| Formula | Functional | Remark | n-type Schottky barrier height [eV] | p-type Schottky barrier height [eV] |
|---|---|---|---|---|
| single-layer phosphorene supported on Ni(111) | r2SCAN+rVV10 with HSE06 band edges | this method failed a lab check: a barrier's change between two contacts, against spectra | 0.551 | 0.966 |
| GaN(0001)–ZrAs interface | r2SCAN with HSE06 band edges | this method failed its lab check | 1.51 | 1.64 |